Simulation summary

cubic VRuAs [F-43m] by DFT (r2SCAN) → calculated density 7.93 g/cm^3, energy above the lowest-energy combination of other phases -1 meV/atom, E_coh 5.08 eV/atom
tetragonal Rh2IrPt4Cu2 [I4mm] by DFT (PBEsol) → calculated density 17.46 g/cm^3, N(EF) 1.27 per eV per atom
tetragonal YbHCl [P4/nmm] by DFT (r2SCAN) → calculated density 7.17 g/cm^3, energy above the lowest-energy combination of other phases -28 meV/atom, E_coh 3.58 eV/atom [observed: density 6.875 g/cm³ (PbFCl type (matlockite), single crystal, X-ray density, single-crystal X-ray diffraction)]
tetragonal AlPS4 [P-42c] by r2SCAN+D4 → calculated density 2.12 g/cm^3, energy above the lowest-energy combination of other phases -24 meV/atom
tetragonal InAlWO6 [P42nm] by DFT (r2SCAN) → calculated density 7.15 g/cm^3, energy above the lowest-energy combination of other phases 34 meV/atom, E_coh 5.87 eV/atom
tetragonal LaNiGeN [P4/nmm] by DFT (r2SCAN) → calculated density 7.36 g/cm^3, energy above the lowest-energy combination of other phases -79 meV/atom, E_coh 5.29 eV/atom, N(EF) 0.34 per eV per atom
tetragonal Zr4CuSi [I422] by DFT (r2SCAN) → calculated density 6.55 g/cm^3, energy above the lowest-energy combination of other phases 35 meV/atom, E_coh 5.66 eV/atom, N(EF) 1.10 per eV per atom
rhombohedral In(H2PO2)3 [R-3] by DFT (r2SCAN) → calculated density 2.81 g/cm^3, energy above the lowest-energy combination of other phases 26 meV/atom, E_coh 3.96 eV/atom